DFT results

Compound; Case; Theory; Remark; Result
dissociative electron capture by gaseous RhF(CO)3 to give Rh(CO)3 + F⁻; -; B2GP-PLYP-D3(BJ)//ωB97X-D3(BJ); not checked against measurements; thermodynamic threshold (T = 0 K) 0.84 eV
reaction Rh(cyclo[CH2CH2CHCHCH2CHCHCH])(EtCp)* → Rh(EtCp)* + cyclo[CH2CH2CHCHCH2CHCHCH]* on Rh(111); -; optB88-vdW//rev-vdW-DF2; this method puts whole depositions too far uphill; Δ_rE for separately adsorbed species -0.27 eV
gaseous RuH(OH)(CO)4; -; ωB97X-D3(BJ); -; permanent electric dipole moment (μ) 2.18 D
baddeleyite-type hafnium oxide; Ti at an interstitial site (Ti_i), M_tot = 1 μ_B at q = +3, M_tot = 0 μ_B at q = +2; HISS; "the spin is unsure; a lower electronic state was found; the host also self-traps holes; such values missed their lab check"; "E_em for hole capture at q = +2 (vertical, if radiative) 2.75 eV; vertical absorption energy for exciting a valence band electron to the defect at charge +3 4.87 eV"
Si0.5Ge0.5(100)-(2×1), one H on each dimer atom, with 3.3 H nm⁻² subsequently substituted by Br; removal of one surface atom as SiBr(g), lateral cell area of 1.23 nm²; r2SCAN+rVV10; "not checked against measurements; an upper bound; one random arrangement of the alloy"; energy of removal at the most favourable site found, using surface ligands where any are needed 5.80 eV
gaseous SO2I2; name: diiododioxosulfur; ωB97M-V//ωB97X-D3(BJ); -; "I-centred 5p character of the orbital holding the additional electron in the structurally relaxed anion 70 %; S-centred 3s character of the orbital holding the additional electron in the structurally relaxed anion 11 %; O-centred 2p character of the orbital holding the additional electron in the structurally relaxed anion 10 %; S-centred 3p character of the orbital holding the additional electron in the structurally relaxed anion 6 %; r.m.s. radius of the attached electron's orbital in the geometry-optimised anion 2.4 Å"
the reaction SiCl(CH3)3* → SiCl(CH3)2* + CH3* on Ir(111); -; harmonic transition-state theory on RPBE//rev-vdW-DF2; "a lower path, on which other bonds change too, may exist; the reactant is unbound in this method, so this means little"; "log10 of the forward rate constant in s⁻¹ at 200 °C -4.0; log10 of the forward rate constant in s⁻¹ at 300 °C -1.3; log10 of the forward rate constant in s⁻¹ at 400 °C 0.6"
amorphous In-Ga oxide (In:Ga = 1:5); "Ga atom (bonded to 4 O; to 5 O without the defect; 2.38 Å from the defect) at an O vacancy (charge 0; the missing O was bonded to 1 In and 3 Ga; nearest metals Ga at 1.3 Å, In at 2.2 Å, Ga at 2.4 Å, Ga at 3.0 Å and In at 3.5 Å)"; DFT (r2SCAN); "such values missed their lab check; a learned potential made the glass"; "NQCC C_Q for Ga-71 20.3 MHz; η_Q 0.27"
glassy Ga2O3; "O atom (bonded to 4 Ga; 3.26 Å from the defect) at an O vacancy (charge 0; the missing O was bonded to 2 Ga; nearest metals Ga at 1.3 Å, Ga at 1.6 Å, Ga at 3.0 Å, Ga at 3.5 Å and Ga at 3.7 Å)"; HSE06 on r2SCAN geometries; "such values missed their lab check; a learned potential made the glass; includes a lasting rearrangement of the glass"; ¹⁷O NMR quadrupolar coupling parameter C_Q -4.49 MHz
amorphous indium-zinc oxide (1:3 In:Zn); "O atom (neighbours Zn at 1.98 Å (which has 4 O), Zn at 1.99 Å (4 O), Zn at 2.06 Å (3 O), In at 2.10 Å (5 O); 2.74 Å from the defect) at an O vacancy (charge 0; the missing O was bonded to 2 In and 2 Zn; nearest metals Zn at 1.6 Å, Zn at 1.8 Å, In at 1.9 Å, In at 2.8 Å and Zn at 2.9 Å)"; HSE06 on r2SCAN geometries; "such values missed their lab check; a learned potential made the glass; the sign means little, as η is near 1"; "¹⁷O NMR quadrupolar coupling parameter C_Q 1.00 MHz; η_Q 0.69"
cleavage of the GaCl2–PH3 bond in gas-phase GaCl2(PH3); -; ωB97M-V//ωB97X-D3(BJ); not checked against measurements; dissociation energy at 0 K 0.41 eV
bare Ru(0001); "reaction HfCp(NMe2)3 → Hf(C5H5)(NMe2)2* + NMe2* (HfCp(NMe2)3 = (cyclopentadienyl)tris(dimethylamido)hafnium) at a full inhibitor layer of thiophene (bound by thiophene → C4H4S*; 2.5 per nm²), 1.57 nm² cell"; r2SCAN+rVV10; -; "Hf–N distance between the reacting atoms in the transition state 3.35 Å; N–Ru distance between the reacting atoms in the transition state 2.18 Å"
isolated neutral Ti–Sn diatomic system; lowest state identified, atoms colliding head-on, vs. initial relative kinetic energy; scalar-relativistic CCSD(T); not checked against measurements; "closest-approach distance at 3 eV 1.903 Å; closest-approach distance at 10 eV 1.678 Å; closest-approach distance at 30 eV 1.419 Å; closest-approach distance at 100 eV 1.120 Å; closest-approach distance at 300 eV 0.847 Å; closest-approach distance at 1000 eV 0.607 Å"
CH2NH2* → CH2NH* + H* on Al/Co-terminated CoAl(110); -; RPBE//rev-vdW-DF2; -; E_TS − E_IS, with the adsorbed reactant as initial state 0.90 eV
α-cristobalite SiO2(101) with 4.9 single silanols per nm²; "C atom (in C7H9Ru; bonded to H, 2 C and Ru; one of 4 alike) of the adsorbed product of the step O-H* + Ru(EtCp)(dmpd) → O-Ru(EtCp)* + Hdmpd (dmpd = 2,4-dimethylpentadienyl), coverage 0.61 per nm²"; r2SCAN+rVV10; the product may have lower forms; "C–H bond length 1.08 Å; min. C-C bond distance 1.43 Å; longest C–C bond length 1.44 Å; C–Ru bond length 2.08 Å; z − z(top heavy atom of the adsorbate-free surface) 1.8 Å"
amorphous gallium-zinc oxide (1:2 Ga:Zn); "O atom (of a hydroxyl; neighbours Ga at 1.89 Å (which has 4 O), Ga at 2.05 Å (5 O); H at 1.008 Å; 1.01 Å from the defect) at interstitial H (charge -1; as a hydroxyl; nearest metals Ga at 2.3 Å, Ga at 2.5 Å, Ga at 2.6 Å, Zn at 3.1 Å and Zn at 3.1 Å)"; r2SCAN ΔSCF; "a learned potential made the glass; metals trap two of the electrons, and in HSE06 such forms are almost never as stable as charge +1; without the cell's charged background, about 0.2 eV higher per unit of positive charge"; ΔBE(O 1s) relative to the O mean in the defect-free film 1.28 eV
amorphous gallium-zinc oxide (1:1 Ga:Zn); "Zn atom (bonded to 4 O; 2.78 Å from the defect) at an O vacancy (charge +2; the missing O was bonded to 1 Ga and 3 Zn; nearest metals Ga at 2.5 Å, Zn at 2.6 Å, Zn at 2.7 Å, Zn at 2.8 Å and Ga at 3.6 Å)"; HSE06 on r2SCAN geometries; "such values missed their lab check; a learned potential made the glass; includes a lasting rearrangement of the glass"; ⁶⁷Zn quadrupolar coupling constant C_Q 22.6 MHz
a-Al2O3 with an OH site density of 7.2 sites/nm²; reaction O-H* + HfCl4 → O-HfCl3* + HCl, 1.11 nm² periodic slab, gas held at 10 Pa; transition-state theory on ωB97M-V//r2SCAN+rVV10; "r2SCAN+rVV10 missed its lab check on sticking probabilities; includes a surface proton's move; one patch of a glass that a learned potential made; other bonds change too; the saddle may be that of another motion; the slab has a lower form"; "activation energy for reaction out of the adsorbed state from the Arrhenius equation at 250 °C 0.85 eV; log10[k(250 °C)/s⁻¹] for the adsorbed precursor state reacting 6.2"
gas-phase DI channel e⁻ + ZrH3 → 2e⁻ + ZrH2⁺ + H; -; CCSD(T)//ωB97X-D3(BJ); not checked against measurements; thermodynamic threshold (T = 0 K) 10.12 eV
H-terminated Si(001)-(2×1) except at the reaction site; reaction Si3H8(g) → SiH(SiH3)2* + H* (dissociative adsorption) at neighbouring atoms of two dimers in one row (bare Si and bare Si), 2.36 nm² slab cell; rev-vdW-DF2//r2SCAN+rVV10; not checked against measurements; "binding energy before reaction (negative if bound) -0.69 eV; reaction energy relative to the separated reactants -2.77 eV"
one Re atom on a perfect, vacancy-free 1H-MoTe2 ML sheet (freestanding); -; HSE06+rVV10 on r2SCAN+rVV10 geometries; not checked against measurements; barrier to cross the sheet from its most stable binding site 4.21 eV
amorphous InGaZnO4 (cooled at 3 K/ps); "O atom (bonded to 3 In and 1 Ga; 3.02 Å from the defect) at interstitial H (charge -1; as a hydroxyl; nearest metals In at 2.5 Å, In at 2.5 Å, In at 2.7 Å, Zn at 2.8 Å and Zn at 2.8 Å)"; DFT (r2SCAN); "not checked against measurements; a learned potential made the glass; it may ionize in a larger cell; metals trap two of the electrons, and in HSE06 such forms are almost never as stable as charge +1; includes a lasting rearrangement of the glass; without the cell's charged background, about 0.2 eV higher per unit of positive charge; with the core hole its sign may differ"; "initial-state O 1s core-level binding energy shift relative to the O average in the defect-free film 0.27 eV; O 1s BE shift (initial state only, same atom, defective minus pristine) -0.12 eV"
a-Si3N4 with an areal density of 4.3 per nm² for NH2 and 4.3 per nm² for NH; reaction NH2* + EtSH → SEt* + NH3 (EtSH = ethanethiol), lateral cell area: 1.16 nm²; HSE06-D3(BJ)//r2SCAN+rVV10; "not checked against measurements; its edge-sharing tetrahedra may be unusually reactive; one patch of a glass that a learned potential made; the slab has a lower form"; "reaction energy to the adsorbed products, relative to the separated reactants -0.85 eV; energy of the separated products relative to the separated reactants -0.30 eV; byproduct desorption energy, E_des 0.54 eV"
bare (001) face of TiSi2 in the C54 structure (Strukturbericht notation); reaction Mo(NMe2)4 → Mo(NMe2)3* + NMe2* (Mo(NMe2)4 = tetrakis(dimethylamido)molybdenum), lateral cell area: 1.57 nm²; rev-vdW-DF2//r2SCAN+rVV10; "r2SCAN+rVV10 missed its lab check on barriers; its electronic state is in doubt; other bonds change too; the slab has a lower form"; "activation energy E_a referenced to the adsorbed state 0.84 eV; energy of the transition state with respect to the separated reactants -3.43 eV"